DFT results

Within LDA, a two-dimensional crystal of HfTiS₂Se₂ (space group P2/m) (2 layers) is found to have a near-Fermi-level density of states (DOS, window half-width ≈ 0.2 eV) of 0.129 states/eV per atom. intermetallic MnCoZn₂ (space group I4/mmm) was studied in LDA, where its near-Fermi-level density of states (DOS, window half-width ≈ 0.2 eV) equals 0.535 states/eV per atom, its average Fermi velocity equals 4.337 10⁵ m/s, its degree of spin polarisation around EF equals -30.48 % and its largest on-site spin moment equals 3.218 μB. the hafnium tantalum carbide Hf₂Ta₂C₃ (space group R3m) was studied in BEEF-vdW, where its near-Fermi-level density of states (DOS, window half-width ≈ 0.2 eV) equals 0.357 states/eV per atom. Within HSE06, intermetallic Ti₃Ga (space group Pm3̄m) is found to have a near-Fermi-level density of states (DOS, window half-width ≈ 0.2 eV) of 0.738 states/eV per atom.